Calculated properties

## GaAuS2 (R-3m)
r²SCAN with spin–orbit coupling results
SOC-induced valence-band spin splitting: 0.00 meV
valence-band linear Rashba/Dresselhaus spin-splitting coefficient: 0.00 eV Å
conduction band spin-splitting energy: 0.00 meV
spin-splitting strength α in the conduction band: 0.00 eV Å

## TaAc2NaO6 (P21/c)
r²SCAN with spin–orbit coupling results
SOC-induced valence-band spin splitting: 0.00 meV
valence-band linear Rashba/Dresselhaus spin-splitting coefficient: 0.00 eV Å
conduction band spin-splitting energy: 0.00 meV
spin-splitting strength α in the conduction band: 0.00 eV Å

## wurtzite-derived Mg2SbN3 (Cmc21)
r²SCAN with spin–orbit coupling results
SOC-induced valence-band spin splitting: 2 meV
conduction band spin-splitting energy: 0.00 meV

## SnICl (Pnma)
r²SCAN with spin–orbit coupling results
SOC-induced valence-band spin splitting: 0.00 meV
valence-band linear Rashba/Dresselhaus spin-splitting coefficient: 0.00 eV Å
conduction band spin-splitting energy: 0.00 meV
spin-splitting strength α in the conduction band: 0.00 eV Å

## HgAg2Cs2Cl6 (R-3m)
r²SCAN with spin–orbit coupling results
SOC-induced valence-band spin splitting: 0.00 meV
valence-band linear Rashba/Dresselhaus spin-splitting coefficient: 0.00 eV Å
conduction band spin-splitting energy: 0.00 meV
spin-splitting strength α in the conduction band: 0.00 eV Å

## SnFrS3 (P-1)
r²SCAN with spin–orbit coupling results
SOC-induced valence-band spin splitting: 0.00 meV
valence-band linear Rashba/Dresselhaus spin-splitting coefficient: 0.00 eV Å
conduction band spin-splitting energy: 0.00 meV
spin-splitting strength α in the conduction band: 0.00 eV Å

## InTeBr (P21/c)
r²SCAN with spin–orbit coupling results
SOC-induced valence-band spin splitting: 0.00 meV
valence-band linear Rashba/Dresselhaus spin-splitting coefficient: 0.00 eV Å
conduction band spin-splitting energy: 0.00 meV
spin-splitting strength α in the conduction band: 0.00 eV Å

## KBCF6 (P21/c)
r²SCAN with spin–orbit coupling results
SOC-induced valence-band spin splitting: 0.00 meV
valence-band linear Rashba/Dresselhaus spin-splitting coefficient: 0.00 eV Å
conduction band spin-splitting energy: 0.00 meV
spin-splitting strength α in the conduction band: 0.00 eV Å

## TlRb3Cs2F6 (C2/m)
r²SCAN with spin–orbit coupling results
SOC-induced valence-band spin splitting: 0.00 meV
valence-band linear Rashba/Dresselhaus spin-splitting coefficient: 0.00 eV Å
conduction band spin-splitting energy: 0.00 meV
spin-splitting strength α in the conduction band: 0.00 eV Å

## GeSe (Imm2)
r²SCAN with spin–orbit coupling results
SOC-induced valence-band spin splitting: 100 meV
conduction band spin-splitting energy: 0.00 meV
spin-splitting strength α in the conduction band: 0.08 eV Å

## C12H25NO13 (P1)
r²SCAN with spin–orbit coupling results
SOC-induced valence-band spin splitting: 0.00 meV
conduction band spin-splitting energy: 0.00 meV

## C14H10N4S2 (P21/c)
r²SCAN with spin–orbit coupling results
SOC-induced valence-band spin splitting: 0.00 meV
valence-band linear Rashba/Dresselhaus spin-splitting coefficient: 0.00 eV Å
conduction band spin-splitting energy: 0.00 meV
spin-splitting strength α in the conduction band: 0.00 eV Å